Sn4PbMgSe5S in Pm by DFT-PBEsol (remark: doubtful: the cell and its end members may not have kept one structure) => mixing enthalpy with respect to P2/m MgPbSn4Se6 and P2/m MgPbSn4S6 1.144 meV atom⁻¹